gaseous NiI2⁺, doublet, rearranged, cation of: nickel diiodide by ωB97X-D3(BJ) (remark: the ion may have a lower form) → Ni Hirshfeld charge 0.37 e, Hirshfeld net atomic charge on each iodine 0.31 e, Hirshfeld atomic spin population of nickel 0.92, Hirshfeld spin population on each I atom 0.04